Computed values

ωB97M-V//ωB97X-D3(BJ) run on the gas-phase dissociation GaH(OH) → Ga(OH) + H (remark: not checked against measurements) finished: bond dissociation energy at 0 K = 0.99 eV
ωB97M-V//ωB97X-D3(BJ) run on the gas-phase dissociation AlH2(NHtBu) → AlH2 + NHtBu (remark: not checked against measurements) finished: bond dissociation energy at 0 K = 4.44 eV
r²SCAN-D4//ωB97X-D3(BJ) run on the gas-phase dissociation n-C5H12 → CH3CH2CH2CH2CH2 + H, parent molecule: pentane (remark: not checked against measurements) finished: bond dissociation energy at 0 K = 4.07 eV
PBE0-D3(BJ)//ωB97X-D3(BJ) run on Mg–OH bond cleavage in gas-phase Mg(OH) (remark: not checked against measurements) finished: bond dissociation energy at 0 K = 3.01 eV